{"formula": "bare W(110) surface", "case": "reaction Hf(NMe2)4 → C8H23HfN4* + H* (by C-H scission; Hf(NMe2)4 = tetrakis(dimethylamido)hafnium) at a full inhibitor layer of 1-octanethiol (bound by OctSH → C8H17S* + ½ H2; 6.1 per nm²), less one molecule per cell,, 1.48 nm² surface unit cell", "xc": "r²SCAN+rVV10", "remark": "not checked against measurements; from a constrained structure, not a true saddle; the inhibitors move aside, over an unknown barrier", "ΔE‡ relative to the separated reactants [eV]": 4.46, "reaction barrier from the adsorbed state [eV]": 5.03, "increase in TS energy caused by the inhibitor, relative to the uninhibited surface, each at its best site [eV]": 8.08}
{"formula": "bare Ru(0001) surface", "case": "reaction [C3H4F3S]* + Hf(NMe2)4 → NMe2* + [C3H4F3S]Hf(NMe2)3 (Hf(NMe2)4 = tetrakis(dimethylamido)hafnium) at a full inhibitor layer of CF3C2H4SH (bound by CF3C2H4SH → C3H4SF3* + ½ H2; 5.7 per nm²), 1.57 nm² surface unit cell", "xc": "r²SCAN+rVV10", "remark": "not checked against measurements; a surface atom is drawn up, over an unknown barrier; an inhibitor lifts off the surface, over an unknown barrier; from a constrained structure, not a true saddle", "ΔE‡ relative to the separated reactants [eV]": 7.61, "reaction barrier from the adsorbed state [eV]": 8.14}
{"formula": "bare (100) face of TiN", "case": "reaction RuO4 → RuO3* + O* at a full inhibitor layer of 1-hexyne (bound by BuCCH → C6H9* + ½ H2; 5.6 per nm²), 1.78 nm² surface unit cell", "xc": "optB88-vdW//r²SCAN+rVV10", "remark": "not checked against measurements; a surface atom is drawn up, over an unknown barrier; the inhibitors move aside, over an unknown barrier; the top may be a constrained point on the way into the layer; the top of the way in, as none of the reaction's own was located", "ΔE‡ relative to the separated reactants [eV]": -0.53, "increase in TS energy caused by the inhibitor, relative to the uninhibited surface, each at its best site [eV]": 5.54}
{"formula": "amorphous SiO2 with 4.1 OH per nm²", "case": "reaction O-[C10H23Si]* + HfCp(NMe2)3 → O-Hf(C5H5)(NMe2)2* + [C10H23Si]NMe2 (HfCp(NMe2)3 = (cyclopentadienyl)tris(dimethylamido)hafnium) at a full inhibitor layer of (dimethylamino)dimethyl(octyl)silane (bound by SiMe2(nOct)(NMe2) + H* → SiC10H23* + C2H7N; 2.8 per nm²), less one molecule per cell,, 1.45 nm² cell", "xc": "r²SCAN+rVV10", "remark": "not checked against measurements; one patch of a glass that a learned potential made; the reference layer relaxed to a lower form; the slab has a lower form", "ΔE‡ relative to the separated reactants [eV]": 2.00, "reaction barrier from the adsorbed state [eV]": 2.84, "final-state energy with products adsorbed, relative to reactants at infinite separation [eV]": 0.82, "ΔE_rxn (separated reactants → separated products) [eV]": 0.03}